formula & symmetry & case & functional & remark & result \\
\hline
Sc,Nb:Hf₀.₅Zr₀.₅O₂, orthorhombic Pbcn, 12.5% Sc + 12.5% Nb on cation sites & - & zero pressure, one Hf₁₂Zr₁₂Sc₄Nb₄O₆₄ SQS & r2SCAN+rVV10 & - & cell volume normalized per cation site 36.26 Å3 \\
aluminium nitride & - & Si on the N site (Si_N), charge +2, spin 3/2, about C3v symmetry, nucleus: Al with 3 N at 1.84 Å and 1 Si at 2.39 Å, 2.39 Å from the atom with the most spin, mean of 3 alike & DD-PBE0 on HSE06 geometries & - & ²⁷Al quadrupolar coupling constant 16.4 MHz; atomic spin population (Voronoi partitioning) 0.162 electrons \\
cubic metallic silver & Fm-3m, cubic & Si substituting for Ag at the unstable stacking fault for 1/6[11-2] slip on (111) & PBEsol on r2SCAN geometries & not checked against measurements & segregation energy at the site closest to the fault plane (negative = bound) -0.058 eV \\
α-MoSi2 & I4/mmm & Cr on Mo's site & RPBE & not checked against measurements & lowest eigenvalue of the elastic dipole tensor (positive for lattice expansion) -5.8 eV; intermediate principal elastic dipole component (sign convention: positive = expansive) -5.0 eV; largest eigenvalue of the defect force-dipole tensor (positive when the defect expands the lattice) -5.0 eV \\
interstitial H₂ molecule in amorphous In-Ga-Zn oxide (In:Ga:Zn = 5:1:3) & - & average over sites adjacent to voids & HSE06 + transition-state theory with r2SCAN prefactors & a learned potential made the glass; not checked against measurements & decimal logarithm of the lowest-barrier H₂ hopping rate per second at 100 °C, charge 0 -4.1; decimal logarithm of the lowest-barrier H₂ hopping rate per second at 250 °C, charge 0 0.7; decimal logarithm of the lowest-barrier H₂ hopping rate per second at 400 °C, charge 0 3.3 \\
InF3(01-12) & - & reaction In(C2H5)* + F* + C2H6(g) → In(C2H5)2* + HF(g) at a top In atom (originally bonded to 6 F), 1.17 nm² cell & RPBE//r2SCAN+rVV10 & not checked against measurements; a state may be metastable & reaction energy for uptake of the ligand 1.86 eV \\
water-mediated B–F bond cleavage in aqueous [B(OH)₃–F]⁻ & - & 3 further explicit waters, in pure water, dissociative path & ωB97M-V/SMD//B3LYP-D4 & this method missed its lab check & Gibbs free energy of association of the separated reactants into the reactant complex at 25 °C 8.1 kJ/mol; Gibbs energy of the first transition state relative to the separated reactants (B-F breaks, 25 °C) 34.5 kJ/mol; relative Gibbs free energy of the intermediate at 25 °C (bond broken and not replaced, separated reactants = 0) 5.8 kJ/mol; Gibbs energy of the B–O bond-forming transition state (TS2) at 25 °C measured from the reactants at infinite separation 41.3 kJ/mol; Gibbs free energy of the product complex relative to the separated reactants at 25 °C 36.9 kJ/mol \\
wurtzite AlN with Zn on 16.7% of the cation sites and Si on 16.7% of the cation sites & - & stress-free, one quasi-random Al32Zn8Si8N48 cell, single domain & HSE & not checked against measurements & C11 385 GPa; C12 136 GPa; C13 107 GPa; C33 383 GPa; C44 111 GPa \\